{"formula": "TlNiSe", "sg": "C2/m", "xc": "PET-OMat-S (machine-learned potential)", "shear modulus (Hill average) [GPa]": 5.84, "Young's modulus (Hill average) [GPa]": 16.24, "Poisson's ratio (Hill average)": 0.390, "longitudinal speed of sound in a polycrystal [km/s]": 1.994, "transverse speed of sound in a polycrystal [km/s]": 0.846, "elastic Debye temperature [K]": 99.86}
{"formula": "SnInPd4Mn2", "sg": "R-3m", "case": "FM ordering", "xc": "vdW-DF-cx", "magnetic moment [μB/atom]": 1.04}
{"formula": "C2H6Hg2O6Te2", "sg": "C2/c", "case": "at 6 gigapascals", "xc": "rVV10", "electron effective mass [m_e]": 0.51}
{"formula": "C9H7N3", "sg": "P-1", "xc": "DFT (r2SCAN)", "electron effective mass [m_e]": 1.72}
{"formula": "ZnBa3O4", "sg": "Amm2", "xc": "MS1", "remark": "doubtful", "hole mass (harmonic mean over directions) [m_e]": 2.253}
{"formula": "Mo2Co3Si4", "sg": "Imm2", "case": "+1.2% biaxial strain in the (001) plane", "xc": "DFT-PBEsol", "density of states within about 0.2 eV of the Fermi level [states/eV per atom]": 0.769, "energy relative to the unstrained cell [meV/atom]": 3.997, "mean in-plane stress, positive in tension [GPa]": 4.072}
{"formula": "GaAgGeSe4", "sg": "I-4", "xc": "DFT-PBEsol", "lowest optical phonon at the zone centre (negative if imaginary) [cm⁻¹]": 51.07}
{"formula": "Al2Ag2Co", "sg": "R3m", "case": "↑↓↑↓ spin stacking of (11-20) planes", "xc": "DFT-PBEsol", "density [g/cm³]": 7.433, "mean distance to the nearest neighbour [Å]": 2.602}
{"formula": "Cu2LiSbS4", "sg": "I-42m", "xc": "N12", "calculated smallest direct gap [eV]": 0.535}
{"formula": "Pt10SnTiP2", "sg": "I4/mmm", "xc": "PET-MAD-S 1.6 (machine-learned potential)", "elastic constant C44 [GPa]": 45.49, "Poisson's ratio (Hill average)": 0.364, "longitudinal speed of sound in a polycrystal [km/s]": 4.038, "transverse speed of sound in a polycrystal [km/s]": 1.867, "elastic Debye temperature [K]": 250.9}
{"formula": "Pd3PtGe2Si2", "sg": "P4mm", "xc": "MGGAC", "density of states within about 0.2 eV of the Fermi level [states/eV per atom]": 0.260}
{"formula": "ordered Sn1.25Si0.75Pb", "sg": "P3m1", "case": "biaxially strained by -1.5% in the (11-20) plane", "xc": "PET-OMat-S (machine-learned potential)", "energy relative to the unstrained cell [meV/atom]": 3.258, "mean in-plane stress, positive in tension [GPa]": -1.028}